A neutral Mg interstitial in LiCaMg2 [P4/mmm] (32-atom cell) was studied in DFT-PBE, where its largest shift of a host atom equals 3.072 Å.
Within DFT-PBE, a neutral barium self-interstitial in rock-salt BaS (32-atom cell) is found to have a largest shift of a host atom of 0.475 Å.
Within PBE+D3(BJ), the neutral hydrogen interstitial in Pt3S2Se4 [P-3m1] (36-atom cell) is found to have a largest shift of a host atom of 0.458 Å.
Within DFT-r2SCAN, a neutral H interstitial in TaVO5 [Pnma] (28-atom cell) is found to have a largest shift of a host atom of 0.024 Å.
The neutral copper interstitial in La3Sc2InN6 [P3m1] (36-atom cell) was studied in DFT-PBE, where its largest shift of a host atom equals 0.724 Å.
A neutral hafnium self-interstitial in t-HfO2 (under -3% of biaxial strain in the (001) plane, 24-atom cell) was studied in DFT-PBEsol, where its largest shift of a host atom equals 0.225 Å.
Within DFT-PBEsol, the neutral hydrogen interstitial in MoB4 [Immm] (40-atom cell) is found to have a largest shift of a host atom of 0.090 Å.
The neutral nitrogen interstitial in fcc Ru (27-atom cell) was studied in DFT-PBEsol, where its largest shift of a host atom equals 0.102 Å.
A neutral O interstitial in delafossite CuInO2 [R-3m] (28-atom cell) was studied in DFT-PBEsol, where its largest shift of a host atom equals 0.256 Å.
Within DFT-PBE, a neutral aluminum self-interstitial in GaAlN2 [P3m1] (under +2% of biaxial strain in the (0001) plane, 32-atom cell) is found to have a largest shift of a host atom of 1.292 Å.
A neutral germanium self-interstitial in Sn2GeSi9 [P31m] (36-atom cell) was studied in DFT-r2SCAN, where its largest shift of a host atom equals 0.094 Å.
Within DFT (LDA), the neutral hydrogen interstitial in spinel MgGa2O4 [Fd-3m] (28-atom cell) is found to have a largest shift of a host atom of 0.305 Å.
Within DFT-PBEsol, the neutral hydrogen interstitial in PbGeC2 [P-4m2] (32-atom cell) is found to have a largest shift of a host atom of 0.473 Å.
A neutral H interstitial in θ-TaN [P-6m2] (36-atom cell) was studied in DFT-PBEsol, where its largest shift of a host atom equals 0.064 Å.
Within DFT-r2SCAN, a neutral oxygen self-interstitial in theta-Al2O3 (30-atom cell) is found to have a largest shift of a host atom of 0.339 Å.
A neutral O interstitial in rutile TiO2 [P42/mnm] (24-atom cell) was studied in DFT-r2SCAN, where its largest shift of a host atom equals 0.850 Å.
The neutral hydrogen interstitial in ZrSnS4 [Imma] (24-atom cell) was studied in DFT-r2SCAN, where its largest shift of a host atom equals 0.188 Å.
Within DFT-PBE, the neutral nitrogen interstitial in rock-salt YS [Fm-3m] (32-atom cell) is found to have a largest shift of a host atom of 0.365 Å.
Within DFT-PBEsol, a neutral Ni interstitial in Ni2PAs [P3m1] (36-atom cell) is found to have a largest shift of a host atom of 0.351 Å.
Within DFT-PBE, a neutral Al interstitial in AlSb [Cmc21] (under -1% of biaxial strain in the (10-10) plane, 32-atom cell) is found to have a largest shift of a host atom of 0.080 Å.
Within DFT-PBEsol, a neutral fluorine self-interstitial in KAlF4 [P4/mbm] (24-atom cell) is found to have a largest shift of a host atom of 0.753 Å.
Within DFT-PBEsol, a neutral F interstitial in Si6Ge5Sn [P3m1] (36-atom cell) is found to have a largest shift of a host atom of 0.059 Å.
Within DFT-PBE, the neutral carbon interstitial in rock-salt InN [Fm-3m] (32-atom cell) is found to have a largest shift of a host atom of 0.643 Å.
Within DFT-PBEsol, a neutral missing oxygen atom (site 1 of 4) in LuScSi2O7 [C2] (33-atom cell) is found to have a largest shift of a host atom of 0.199 Å.